First-principles data

r2SCAN+D3(BJ) run on orthorhombic AgC4N3 (#46), B replacing N (site 2 of 2), 5.56% B doping (remark: doubtful) finished: unit cell dimension b = 10.35 angstrom, relative change in mean atomic volume = 2.193 %